Q: What does rev-vdW-DF2 give for Cu single atom + V_S(top) in free-standing 1H-TaS2 monolayer (transition state for permeation through the layer)?
A: The height above the sheet's mid-plane is -0.42 Å, the Bader charge of Cu is 0.20 e, the Hirshfeld moment of Cu is 0.00 μB, the net spin moment is 0 μB, the shortest Cu-S distance is 2.11 Å and the shortest Cu-Ta distance is 2.55 Å.

Q: What does B2GP-PLYP-D3(BJ)//ωB97X-D3(BJ) give for the gas-phase dissociative electron attachment e⁻ + GeCl3(NMe2) → GeCl2(NMe2) + Cl⁻ (remark: not checked against measurements)?
A: The thermochemical threshold energy at 0 K is 0.24 eV.

Q: What does ωB97X-D3(BJ) give for the gas-phase reaction WCl5 + cyclo[OSiH2OSiH2] → W(OSiH2OSiH2Cl)Cl4 (second reactant: a molecular model of a siloxane ring of two Si; surface modeled: silica)?
A: The Hirshfeld charge on the W in the product is 0.61 e and the Hirshfeld charge on the Si at the reaction site in the product is 0.41 e.

Task: estimate the transition-state theory on HSE06-D3(BJ)//r2SCAN+rVV10 result for the reaction OH* + BuSH → SBu* + H2O (BuSH = butanethiol) on dimerized Si(100)-(2×1) slab bearing one OH per dimer along one side of the row and one H per dimer along the other (at a gas pressure of 10 Pa, in a 1.18 nm² simulation cell) (remark: r2SCAN+rVV10 missed its lab check on sticking probabilities).
Answer: log10 of the net rate per site in s⁻¹, ignoring competing reactions (150 °C) -6.8, log10 of the net rate per site in s⁻¹, ignoring competing reactions (250 °C) -5.9, log10 of the net rate per site in s⁻¹, ignoring competing reactions (350 °C) -5.2 and log10 of the net rate per site in s⁻¹, ignoring competing reactions (450 °C) -4.7

Task: estimate the rev-vdW-DF2 on r2SCAN+rVV10 geometries result for one He atom in amorphous-phase InGaZnO4 (remark: not checked against measurements; a learned potential made the glass; in some cells the energy may include a settling of the glass).
Answer: barrier to permeation (highest point of the easiest path through the glass, relative to the free gas, median over 5 cells) 1.75 eV and barrier to diffusion (highest point of the easiest path through the glass, relative to the lowest site, median over 5 cells) 1.58 eV

Q: What does r2SCAN on r2SCAN+rVV10 geometries give for one CO molecule in methyl-terminated OSG (SiCOH) with Me/Si ≈ 0.67 (Si27C18O45H54 cell) (diffusion bottleneck in a single cell, its center 1.38 Å from the closest atom of the guest-free glass, closest contact d(O–H) = 2.39 Å) (remark: not checked against measurements; the glass is a bond-switching model; one of the path's saddles is unconfirmed, so the barrier may be too low)?
A: The barrier to permeation (highest point of the easiest path through the glass, relative to the free gas) is 0.40 eV and the barrier to diffusion (highest point of the easiest path through the glass, relative to the lowest site) is 0.47 eV.

Q: What does transition-state theory on r2SCAN+rVV10 give for a free-standing h-BN monolayer with one N2 molecule on it and a four-atom pore (one N and its three neighbours removed) whose 6 edge atoms are replaced by O (remark: not checked against measurements; rough, by a factor of ten or more; no tunnelling)?
A: The log10 of the rate of crossing the barrier through the sheet in s⁻¹ (per opening, from the gas at 1 bar, 25 °C) is -8.3, the log10 of the prefactor for crossing the barrier through the sheet in s⁻¹ (per opening, from the gas at 1 bar, 25 °C) is 3.9, the log10 of the rate of crossing the barrier through the sheet in s⁻¹ (per opening, from the gas at 1 bar, 400 °C) is -0.9 and the log10 of the prefactor for crossing the barrier through the sheet in s⁻¹ (per opening, from the gas at 1 bar, 400 °C) is 4.5.

Q: What does r2SCAN+rVV10 give for wurtzite GaN with Sc on 25% of the cation sites ((0001) film at -1% biaxial strain, one quasi-random Ga36Sc12N48 cell, lowest unconstrained path found for polarization reversal in 48 formula units)?
A: The volume per cation site (at the transition state) is 24.15 Å³, the c/a ratio (at the transition state) is 1.649 and the theoretical band gap (at the transition state) is 2.63 eV.

Q: What does r2SCAN + T-matrix and Boltzmann transport give for an As_i center in α-germanium (-1 charge state, 1 × 10²⁰ defects per cm³, excluding phonon scattering by free carriers) (remark: this method missed its lab check on dopants that give free carriers; rough, as an atom is too loosely held to be harmonic)?
A: The lattice thermal conductivity at 300 K (free paths limited by boundaries to 20 nm) is 5.87 W/(m K), the lattice thermal conductivity at 300 K (free paths limited by boundaries to 100 nm) is 10.1 W/(m K) and the lattice thermal conductivity at 300 K (free paths limited by boundaries to 1000 nm) is 15.3 W/(m K).

Q: What does HSE06 on r2SCAN geometries give for an O atom (bonded to 3 In; 3.80 Å from the defect) at an O vacancy holding one H (charge -1; as H on metal; the missing O was bonded to 2 In and 1 Zn; nearest metals In at 1.6 Å, In at 1.8 Å, Zn at 2.3 Å, In at 3.2 Å and In at 3.3 Å) in a-In-Zn-O (cation ratio In:Zn = 1:1) (remark: such values missed their lab check; a learned potential made the glass; the structure isn't a minimum in HSE06; it may ionize in a larger cell; metals trap two of the electrons, and in HSE06 such forms are almost never as stable as charge +1)?
A: The quadrupole coupling C_Q of ¹⁷O is 5.77 MHz.

Q: What does HSE06 hybrid DFT give for a Se_O center in alpha-quartz silica (total magnetic moment 1 μB for q = -1 and 0 μB for q = -2, metastable configuration at q = -1) (remark: one charge is never the lowest (negative U); such values missed their lab check)?
A: The relaxation energy (charge -1, from the geometry of charge -2) is 0.99 eV, the Huang Rhys factor (charge -1, from the geometry of charge -2) is 36, the effective phonon energy (charge -1, along the -1/-2 configuration coordinate) is 20 meV, the relaxation energy (charge -2, from the geometry of charge -1) is 1.07 eV, the Huang Rhys factor (charge -2, from the geometry of charge -1) is 38 and the effective phonon energy (charge -2, along the -1/-2 configuration coordinate) is 21 meV.

Q: What does ωB97M-V/SMD//B3LYP-D4 with 12 explicit outer waters give for [Cu(C6H6NO6)(H2O)]²⁻ dissolved in water (trigonal bipyramidal, singlet, ligand bound by 1 amine N and 3 carboxyl O; ligand, in any protonation state: nitrilotriacetate)?
A: The total intrinsic atomic orbital charge on the outer waters is -0.64 e.

Q: What does r2SCAN+rVV10 give for a free-standing (111) slab of polar orthorhombic (Pca21) Hf0.5Zr0.5O2 with 5 cation layers (polar axis c, Hf and Zr in alternate planes, at -1.5% biaxial strain, with 1 × (OH⁻ added on the positive face and H⁺ added on the negative face) per 44 Å² cell) (remark: not checked against measurements)?
A: The in-plane stress along the cell's 7.04 Å edge (of the equally strained bulk crystal, positive if tensile) is -5.99 GPa, the in-plane stress perpendicular to the cell's 7.04 Å edge (of the equally strained bulk crystal, positive if tensile) is -6.85 GPa, the in-plane shear stress magnitude along the cell's 7.04 Å edge (of the equally strained bulk crystal) is 0.53 GPa, the surface stress along the cell's 7.04 Å edge (positive if tensile) is 5.57 N/m, the surface stress perpendicular to the cell's 7.04 Å edge (positive if tensile) is 3.01 N/m and the magnitude of the shear surface stress along the cell's 7.04 Å edge is 0.15 N/m.

Task: estimate the r2SCAN on r2SCAN+rVV10 geometries result for a C atom (in CH3S; bonded to 3 H and S) of reacted MeSH (split into CH3S (on Mo) and H (on Mo)) on Mo(110) with one threefold-site O atom per two top-layer Mo atoms (2×1 periodicity) (coverage = 0.89/nm2) (remark: other products may be lower).
Answer: Bader charge of C (ground state) -0.14 e, Bader charge of C (with the core hole, counting its charge) -1.12 e and adsorbate's gain of Bader electrons with the core hole (which overstates the charge transfer) 0.66

Task: estimate the DFT (PBEsol) result for Hf-doped brookite TiO2 (2 Hf on Ti sites per 8 f.u.) (a single unstressed quasi-random cell) (remark: the same calculation in r2SCAN+rVV10 missed its lab check; these methods wrongly put other TiO2 phases below rutile; the brookite cell's phonons weren't tested).
Answer: energy relative to the rutile phase -47.1 meV per formula unit

Q: What does rev-vdW-DF2 give for the surface reaction Al(Me-amd)I2(ads) → Al(Me-amd)I(ads) + I(ads) on CoAl(110) with Al/Co termination (Me-amd: N,N'-dimethylacetamidinate) (remark: this method missed its lab check)?
A: The energy of the transition state relative to the gas-phase reactant is -3.37 eV.

Task: estimate the r2SCAN+rVV10//rev-vdW-DF2 result for the reaction cyclo[CH2CH2CH2CHCHCH]* → chd* + H* on N/Ti-terminated TiN(100) (chd: 1,3-cyclohexadiene) (remark: the same calculation in rev-vdW-DF2 missed its lab check).
Answer: activation barrier from the adsorbed reactant 1.36 eV

Task: estimate the harmonic transition-state theory on rev-vdW-DF2 result for the reaction cyclo[CCCH2CH2CCHCH2CH]* + O* → cyclo[CCCH2CH2CCCH2CH]* + OH* on Rh(211) (remark: this method missed its lab check on barriers).
Answer: log10 of the forward rate constant in s⁻¹ (200 °C, per site at unit coverages) 0.4, log10 of the forward rate constant in s⁻¹ (300 °C, per site at unit coverages) 2.6, log10 of the forward rate constant in s⁻¹ (400 °C, per site at unit coverages) 4.2 and log10 of the backward rate constant in s⁻¹ (300 °C, per site at unit coverages) -4.3

Task: estimate the HSE06 ΔSCF result for an Al atom (bonded to 4 O at 1.72 to 2.02 Å; 1.8 Å from the defect's centre; 1.6 Å into the amorphous Al2O3 from the interface) at an O vacancy (charge 0; 1.9 Å into the amorphous Al2O3 from the interface) in a stack of amorphous Al2O3 capped with amorphous HfO2 (remark: atoms' shifts narrowly missed their lab check; one small model of the interface; the frozen core made Al's shifts 12% off in test molecules).
Answer: core-level Al 2p binding-energy shift (relative to the same atom without the defect) -0.71 eV

Task: estimate the DD-r2SCAN result for Ni on Hf's site in monoclinic HfO2 (P21/c) (in its lowest form at each charge) (remark: the supercell may bias an open shell's anisotropy; not checked against measurements).
Answer: lowest principal value of the elastic dipole (positive if it expands the crystal) (charge -2, Fermi level at the valence band top) -4.2 eV, middle principal value of the elastic dipole (positive if it expands the crystal) (charge -2, Fermi level at the valence band top) 1.7 eV and highest principal value of the elastic dipole (positive if it expands the crystal) (charge -2, Fermi level at the valence band top) 8.8 eV

Task: estimate the optB88-vdW//r2SCAN+rVV10 result for the reaction O-H* + Ru(PhEt)(Et-chd) → O-Ru(Et-chd)(PhEt·H)* (Ru(PhEt)(Et-chd) = (1-ethyl-1,4-cyclohexadiene)(ethylbenzene)ruthenium) on amorphous TiO2 with 4.1 OH per 100 Å² of surface (slab cell with a surface area of 1.46 nm²) (remark: r2SCAN+rVV10 missed its lab check on barriers; a higher saddle may lie on the way; a lower path may exist; crowded by its periodic images; one patch of a glass that a learned potential made; the saddle covers only part of the step).
Answer: activation barrier (from the adsorbed state) 1.15 eV

Q: What does DFT (PBEsol) give for H randomly substituted for N in W2N (ditungsten nitride) (I4_1/amd) (N-site fraction 36%, overall site fraction 12.0/100)?
A: The shortest distance from H to the nearest H is 2.74 Å, the shortest distance from H to the nearest N is 2.83 Å, the shortest distance from H to the nearest W is 1.96 Å, the shortest distance from N to the nearest N is 2.74 Å, the shortest distance from N to the nearest W is 2.04 Å and the shortest distance from W to the nearest W is 2.65 Å.

Task: estimate the harmonic transition-state theory on r2SCAN+rVV10//rev-vdW-DF2 result for *CH2CHCH → *CHCHCH + *H on the Hf/N-terminated HfN(100) facet (remark: the same calculation in rev-vdW-DF2 missed its lab check on barriers; the program warned about an electronic state).
Answer: log10 of the forward rate constant in s⁻¹ (200 °C) 4.5, log10 of the forward rate constant in s⁻¹ (300 °C) 5.9, log10 of the forward rate constant in s⁻¹ (400 °C) 7.0 and log10 of the backward rate constant in s⁻¹ (300 °C, per site at unit coverages) 4.9

Task: estimate the HSE06 on r2SCAN geometries result for glide on (111) with slip vector 1/2[1-10] in CaF2 (calcium fluoride) (Fm-3m) (slip plane in the smaller of the interplanar spacings, 0.79 Å) (remark: not checked against measurements; the crystal is soft or unstable, so it depends on the cell's height).
Answer: unstable stacking fault energy (relaxed only along the normal) 2264 mJ/m²

Task: estimate the rev-vdW-DF2 result for AsH3 on clean Co(0001) (associative (non-dissociative) adsorption at 1.19 nm⁻²) (remark: the same calculation in r2SCAN+rVV10 missed its lab check; at best metastable, as a reacted form is lower in r2SCAN+rVV10).
Answer: adsorption energy (negative if bound) -0.96 eV

Task: estimate the DFT (PBEsol) result for wurtzite AlN with Zn on 8.33% of the cation sites and Hf on 8.33% of the cation sites ((0001) film at +3% biaxial strain, one quasi-random Al40Zn4Hf4N48 cell) (remark: the same calculation in HSE06 missed its lab check).
Answer: theoretical band gap (counting any defect levels) 2.45 eV

Q: What does HSE06 on r2SCAN+rVV10 geometries give for Pca2₁ HfO2 with Gd on 6.25% and Nb on 6.25% of the cation sites (fully relaxed, one Hf28Gd2Nb2O64 SQS, uniform shift-across (SA) switching path through Pbcm, O passing through the cation planes) (remark: not checked against measurements)?
A: The switching barrier is 182.2 meV per formula unit.

Q: What does ωB97M-V//ωB97X-D3(BJ) give for the gas-phase dissociation WF5(OEt)⁻ → WF5⁻ + OEt (remark: not checked against measurements; a structure keeps a stray imaginary mode)?
A: The dissociation energy at 0 K is 3.93 eV.

Q: What does rev-vdW-DF2 give for the reaction Ir(Me-amd)(CO)2* → Ir(Me-amd)(CO)* + CO* on Ir(111) (Me-amd: N,N'-dimethylacetamidinate) (remark: this method puts whole depositions too far uphill)?
A: The reaction energy (each species adsorbed separately) is -0.36 eV.

Task: estimate the LAK + Boltzmann transport with a constant mean free path result for TaCoSi (Pnma) (geometry optimized at the r²SCAN level, axis convention b < a < c) (remark: the same calculation in r2SCAN missed its lab check; the mean Hall coefficient's sign depends on the scattering that is assumed).
Answer: ordinary weak-field Hall coefficient at 295 K (negative if electron-like) (field along a) -14.6 ×10⁻¹⁰ m³/C, ordinary weak-field Hall coefficient at 295 K (negative if electron-like) (field along b) 11.7 ×10⁻¹⁰ m³/C, ordinary weak-field Hall coefficient at 295 K (negative if electron-like) (field along c) 8.86 ×10⁻¹⁰ m³/C and ordinary weak-field Hall coefficient at 295 K (negative if electron-like) (averaged over directions) 1.99 ×10⁻¹⁰ m³/C

Task: estimate the HSE06 ΔSCF result for an O atom (bonded to 3 Al at 1.71 to 1.87 Å; 2.9 Å from the defect's centre; 5.1 Å into the amorphous Al2O3 from the interface at the Ga face (0001) of Al0.25Ga0.75N) at an O vacancy (charge +2; 4.8 Å into the amorphous Al2O3 from the interface at the Ga face (0001) of Al0.25Ga0.75N) in a stack of Al2O3/Al0.25Ga0.75N(0001) (remark: atoms' shifts narrowly missed their lab check; one small model of the interface; the glass has partly ordered; includes a wider rearrangement of the stack).
Answer: core-level O 1s binding-energy shift (relative to the same atom without the defect) 1.50 eV

Q: What does CCSD(T)//ωB97X-D3(BJ) give for the gas-phase dissociative electron attachment e⁻ + LaMeCl2 → LaMeCl + Cl⁻ (remark: not checked against measurements)?
A: The thermochemical threshold energy at 0 K is 1.73 eV.